orthorhombic Eu2PrGa4Al7 (Immm) was studied in PBE+U, where its formation energy equals -0.36 eV per atom.
trigonal Mg2Cd3Zn3O8 (P3m1) was studied in DFT (LDA), where its calculated band gap equals 0.22 eV.